r2SCAN predicts that an O atom (neighbours Zn at 1.97 Å (which has 4 O), In at 2.06 Å (4 O), In at 2.10 Å (5 O); 2.63 Å from the defect) at an O vacancy (charge +1; the missing O was bonded to 3 In; nearest metals In at 2.1 Å, In at 2.3 Å, In at 2.5 Å, Ga at 3.2 Å and Zn at 3.6 Å) in amorphous InGaZnO4 of low density (4.75 g/cm³) (remark: not checked against measurements; a learned potential made the glass; it may ionize in a larger cell; this form is never the stable one in HSE06) has an A_iso(¹⁷O) of -103 MHz, a smallest-magnitude principal component of the oxygen-17 hyperfine interaction of -96.0 MHz, a ¹⁷O hyperfine coupling Ayy (intermediate-magnitude principal value) of -97.0 MHz and an oxygen-17 principal hyperfine parameter A of largest magnitude of -116 MHz.